Calculated properties

amorphous form of InGaZnO$_4$, In atom (with a share of the trapped electrons; neighbours O at 2.09, 2.13, 2.18 and 2.42 Å; nearest metal Zn at 2.67 Å; 1.81 Å from the defect) at an O vacancy (charge 0; the missing O was bonded to 2 In, 1 Ga and 1 Zn; nearest metals In at 1.8 Å, Zn at 1.9 Å, Ga at 2.2 Å, In at 2.7 Å and Zn at 3.2 Å) by r2SCAN meta-GGA (remark: not checked against measurements; a learned potential made the glass; with the core hole its sign may differ) => In 1s binding energy shift without final-state effects, relative to the In average in the defect-free film -0.34 eV, initial-state In 1s core-level shift (CLS) from the same atom's binding energy in the pristine structure 0.06 eV